Computed values

- PuCl3 (P63/m): r2SCAN (remark: without LO-TO splitting) highest optical phonon frequency at Γ 258 cm-1